## NaN3 (C2/m)
DFT-r2SCAN results
volume: 13.8 Å³ per atom

## Sn4Si2Ge5N (P1, #1), middle pair
PET-MAD-S 1.6 (machine-learned potential) results
remark: doubtful: the cells may differ in a second way, such as a distortion that only some of them made, so their differences needn't come from the stated change
interaction energy of the pair (negative for attraction): -1.532 eV

## RuRhTe4 (P21/c, #14), (001)-oriented surface, slab thickness = 12.8 Å
DFT-r2SCAN results
density of states within about 0.2 eV of the Fermi level: 0.443 states/eV per atom

## LaNi4Si (Cmmm, #65), Hf-on-La substitution, 1/6 substitution
r2SCAN+rVV10+SOC results
remark: doubtful: it includes the strain energy of another functional's geometry
substitution energy: -0.11 eV

## In6GaAlN8 (Pm, #6), neutral missing N atom (site 1 of 8), 32-atom cell, chemical potentials of the pure elements
DFT-r2SCAN results
formation energy: 2.50 eV

## RuCo2CuAl4 (I4/mmm), (100) surface, 9.8 Å film
HSE03 results
remark: doubtful: it includes the strain energy of another functional's geometry
surface energy: 1.62 J/m²

## Ta2W, thin (001)-oriented layer, thickness of about 10 Å, with substitution of the outermost Ta by Nb
DFT-PBEsol results
work function: 3.89 eV

## Ti5Si3 (P63/mcm), In substituting for Ti (15-fold site), 1 in 20
HISS results
density of states within about 0.4 eV of the Fermi level: 0.382 states/eV per atom

## Sr2CaRuO6 (P21/c, #14), Bi-on-Ru substitution, 1/4 substitution
r2SCAN+D3(BJ) results
remark: doubtful: it includes the strain energy of another functional's geometry
substitution energy: 1.05 eV

## SrAuP (P213, #198), (001)-oriented surface, slab thickness = 9.8 Å
PBEsol+D3 results
ionization potential: 3.43 eV

## Y8GeAs4S3 (R-3m, #166)
DFT (LDA) results
density of states within about 0.4 eV of the Fermi level: 0.242 states/eV per atom

## LaIrPtSi2 (P4/nmm), (100) surface, 6.3 Å film
DFT-r2SCAN results
work function: 3.98 eV

## NaSbSeS (P2/m, #10)
DFT-PBEsol results
median energy of the optical transitions: 3.291 eV

## Pd3Sn4 (P-1, #2)
DFT-PBEsol results
volume: 20.2 Å³ per atom

## Sr3MgAl8 (R3m), Tl substituting for Al (site 2 of 4), 1 in 32
AM05 results
remark: doubtful: it includes the strain energy of another functional's geometry
substitution energy: 0.15 eV

## SiGe (P4122, #91), (001)-oriented surface, film thickness: 4.2 Å, termination: H
HISS results
calculated smallest direct gap: 3.661 eV

## NaBGeO4 (I-4, #82), Pb-on-Na substitution, 1/8 substitution
DFT-r2SCAN results
calculated widest gap near the Fermi level: 4.445 eV
calculated gap between filled and empty levels: 0.000 eV

## In4Al3P4As3 (Cm), S substituting for P (site 3 of 4), 1 in 12
DFT-PBEsol results
remark: doubtful
substitution energy: 0.14 eV

## ScNiCuSn (F-43m)
PET-OMat-S (machine-learned potential) results
volume: 15.8 Å³ per atom

## BaIr2As2 (I4/mmm), (100) surface, 6.1 Å film
HISS+SOC results
work function: 4.02 eV

## MnRu5Al4 (P4/mmm, #123)
DFT-r2SCAN results
density of states within about 0.2 eV of the Fermi level: 0.624 states/eV per atom
spin polarisation near the Fermi level: 14.88 %
largest spin moment on one atom: 3.061 μB

## NiSe (R-3m, #166), 2D sheet, 4 ML
rVV10 results
density of states within about 0.2 eV of the Fermi level: 0.841 states/eV per atom

## Co5NiSe8 (I-4m2, #119), neutral missing Se atom (next to 4 Co), 28-atom cell, chemical potentials of the pure elements
DFT-r2SCAN results
remark: doubtful: the cells may be in different spin or electronic states, so their differences needn't come from the stated change
formation energy: 2.01 eV

## Cs2TlH3F6 (C2/m, #12)
DFT-HSE06 results
remark: doubtful
hole mass (harmonic mean over directions): 3.913 m_e